{"compound": "lone Ta adatom on stepped Rh(111) at the B step (triangular microfacet)", "method": "r2SCAN+rVV10", "remark": "this method missed its lab check on barriers; the adatom is metastable, as it's lower once it enters or rearranges the surface; it may sink or react before it hops; the slab's magnetism may be an artefact", "Ea for hopping on the upper terrace [eV]": 0.426, "barrier to adatom hopping along the ascending step edge, on the lower terrace side [eV]": 0.499, "downhill hopping barrier across the step, from the upper edge [eV]": 0.890, "Schwoebel barrier for hopping over the step edge (descent saddle less terrace saddle) [eV]": 1.064, "exchange barrier for interlayer transport down the step, measured from the upper-edge site [eV]": 0.038, "additional step-edge barrier for exchange descent, taken as descent saddle energy minus terrace saddle energy [eV]": 0.212}
{"compound": "single Ni adatom at a close-packed step of Pt(100)", "method": "DFT-PBEsol", "remark": "the same calculation in r2SCAN+rVV10 missed its lab check on barriers", "Ea for hopping on the upper terrace [eV]": 1.044, "barrier to adatom hopping along the ascending step edge, on the lower terrace side [eV]": 0.757, "downhill hopping barrier across the step, from the upper edge [eV]": 1.170, "Schwoebel barrier for hopping over the step edge (descent saddle less terrace saddle) [eV]": 0.139, "exchange barrier for interlayer transport down the step, measured from the upper-edge site [eV]": 1.067, "additional step-edge barrier for exchange descent, taken as descent saddle energy minus terrace saddle energy [eV]": 0.037}
{"compound": "single Ti adatom at a close-packed step of Ta(110)", "method": "DFT-PBEsol", "remark": "the same calculation in r2SCAN+rVV10 missed its lab check on barriers; functionals disagree on its spin", "Ea for hopping on the upper terrace [eV]": 0.256, "barrier to adatom hopping along the ascending step edge, on the lower terrace side [eV]": 0.341, "downhill hopping barrier across the step, from the upper edge [eV]": 1.455, "Schwoebel barrier for hopping over the step edge (descent saddle less terrace saddle) [eV]": 1.149, "exchange barrier for interlayer transport down the step, measured from the upper-edge site [eV]": 0.612, "additional step-edge barrier for exchange descent, taken as descent saddle energy minus terrace saddle energy [eV]": 0.305}
{"compound": "a single Mn adatom at a B step (with a triangular microfacet) of Ag(111)", "method": "DFT-PBEsol", "remark": "the same calculation in r2SCAN+rVV10 missed its lab check on barriers", "Ea for hopping on the upper terrace [eV]": 0.048, "barrier to adatom hopping along the ascending step edge, on the lower terrace side [eV]": 0.267, "downhill hopping barrier across the step, from the upper edge [eV]": 0.466, "Schwoebel barrier for hopping over the step edge (descent saddle less terrace saddle) [eV]": 0.425, "exchange barrier for interlayer transport down the step, measured from the upper-edge site [eV]": 0.094, "additional step-edge barrier for exchange descent, taken as descent saddle energy minus terrace saddle energy [eV]": 0.054}
{"compound": "lone Ti adatom on stepped Au(111) at the B step (triangular microfacet)", "method": "DFT-PBEsol", "remark": "the same calculation in r2SCAN+rVV10 missed its lab check on barriers; the adatom is metastable, as it's lower once it enters or rearranges the surface", "Ea for hopping on the upper terrace [eV]": 0.124, "barrier to adatom hopping along the ascending step edge, on the lower terrace side [eV]": 0.340, "downhill hopping barrier across the step, from the upper edge [eV]": 0.487, "Schwoebel barrier for hopping over the step edge (descent saddle less terrace saddle) [eV]": 0.363}
{"compound": "isolated Hf adatom at the A-type step (square microfacet) of Al(111)", "method": "RPBE", "remark": "the same calculation in r2SCAN+rVV10 missed its lab check on barriers; the adatom is metastable, as it's lower once it enters or rearranges the surface; it may sink or react before it hops", "Ea for hopping on the upper terrace [eV]": 0.044, "barrier to adatom hopping along the ascending step edge, on the lower terrace side [eV]": 0.266}
{"compound": "a single Ru adatom at an A step (with a square microfacet), with Ni in every third site of its edge, of Ru(0001)", "method": "r2SCAN+rVV10", "remark": "this method missed its lab check on barriers; the program warned about an electronic state; functionals disagree on its spin; the slab's magnetism may be an artefact; the added element's arrangement is assumed", "Ea for hopping on the upper terrace [eV]": 0.614, "barrier to adatom hopping along the ascending step edge, on the lower terrace side [eV]": 1.236, "downhill hopping barrier across the step, from the upper edge [eV]": 0.883, "Schwoebel barrier for hopping over the step edge (descent saddle less terrace saddle) [eV]": 0.569, "exchange barrier for interlayer transport down the step, measured from the upper-edge site [eV]": 0.474, "additional step-edge barrier for exchange descent, taken as descent saddle energy minus terrace saddle energy [eV]": 0.159}
{"compound": "isolated Sn adatom at the A-type step (square microfacet) of Hf(0001)", "method": "DFT-PBEsol", "remark": "the same calculation in r2SCAN+rVV10 missed its lab check on barriers", "Ea for hopping on the upper terrace [eV]": 0.152, "barrier to adatom hopping along the ascending step edge, on the lower terrace side [eV]": 0.327, "downhill hopping barrier across the step, from the upper edge [eV]": 1.023, "Schwoebel barrier for hopping over the step edge (descent saddle less terrace saddle) [eV]": 0.943, "exchange barrier for interlayer transport down the step, measured from the upper-edge site [eV]": 0.247, "additional step-edge barrier for exchange descent, taken as descent saddle energy minus terrace saddle energy [eV]": 0.167}
{"compound": "single Sn adatom at a close-packed step of Nb(110)", "method": "r2SCAN+rVV10", "remark": "this method missed its lab check on barriers; the program warned about an electronic state; the slab's magnetism may be an artefact", "Ea for hopping on the upper terrace [eV]": 0.229, "downhill hopping barrier across the step, from the upper edge [eV]": 0.975, "Schwoebel barrier for hopping over the step edge (descent saddle less terrace saddle) [eV]": 0.719, "exchange barrier for interlayer transport down the step, measured from the upper-edge site [eV]": 0.372, "additional step-edge barrier for exchange descent, taken as descent saddle energy minus terrace saddle energy [eV]": 0.116}
{"compound": "single Pt adatom at a close-packed step of Ni(100)", "method": "RPBE", "remark": "the same calculation in r2SCAN+rVV10 missed its lab check on barriers; the search for paths was incomplete; a saddle lies slightly off the traced path", "Ea for hopping on the upper terrace [eV]": 0.923, "downhill hopping barrier across the step, from the upper edge [eV]": 1.174, "Schwoebel barrier for hopping over the step edge (descent saddle less terrace saddle) [eV]": 0.216, "exchange barrier for interlayer transport down the step, measured from the upper-edge site [eV]": 0.855, "additional step-edge barrier for exchange descent, taken as descent saddle energy minus terrace saddle energy [eV]": -0.103}
{"compound": "lone Fe adatom on stepped Cu(111) at the B step (triangular microfacet)", "method": "RPBE", "remark": "the same calculation in r2SCAN+rVV10 missed its lab check on barriers", "Ea for hopping on the upper terrace [eV]": 0.041, "barrier to adatom hopping along the ascending step edge, on the lower terrace side [eV]": 0.379, "downhill hopping barrier across the step, from the upper edge [eV]": 0.560, "Schwoebel barrier for hopping over the step edge (descent saddle less terrace saddle) [eV]": 0.512, "exchange barrier for interlayer transport down the step, measured from the upper-edge site [eV]": 0.119, "additional step-edge barrier for exchange descent, taken as descent saddle energy minus terrace saddle energy [eV]": 0.070}
{"compound": "lone W adatom on stepped Mg(0001) at the B step (triangular microfacet)", "method": "RPBE", "remark": "the same calculation in r2SCAN+rVV10 missed its lab check on barriers; the adatom is metastable, as it's lower once it enters or rearranges the surface; functionals disagree on its spin", "Ea for hopping on the upper terrace [eV]": 0.077, "barrier to adatom hopping along the ascending step edge, on the lower terrace side [eV]": 0.153, "exchange barrier for interlayer transport down the step, measured from the upper-edge site [eV]": 0.019, "additional step-edge barrier for exchange descent, taken as descent saddle energy minus terrace saddle energy [eV]": -0.059}